## Cu9 Ga2 Zn1 (space group P4/mmm)
PET-OMat-S (machine-learned potential) results
minimum optical phonon frequency ω$_{min}$ at the Γ point (imaginary modes negative): 79.98 cm⁻¹

## Be1 Li2 Se4 Sn1 (space group I$\bar{4}$), at 1 GPa
r2SCAN results
remark: doubtful
CBM effective mass: 0.74 m_e